r2SCAN meta-GGA predicts that a Cr substitutional on Al in α-Al2O3 (charge -1, 4 unpaired electrons) has a distance from Cr to O (the 5th nearest O) of 2.17 Å, a stretching force constant between Cr and O (the 5th nearest O) of 3.9 eV/Å², a distance from Cr to O (the 6th nearest O) of 2.19 Å and a stretching force constant between Cr and O (the 6th nearest O) of 3.9 eV/Å².